Computed values

[GAM] AgAu6In2 (space group P42/mnm, #136): calculated VBM–CBM gap = 0.00 eV
[DFT-HSE06] CuF6Zr (space group C2/m, #12), (001) surface plane, 12.4 Å film (remark: doubtful): calculated VBM–CBM gap = 4.44 eV